Compound & Symmetry & Method & Remark & Formation energy from the elements [eV/atom] \\
\hline
rhombohedral MgZnPbMnO6 & R3 & DFT (r2SCAN) & doubtful: it includes the strain energy of another functional's geometry & -1.77 \\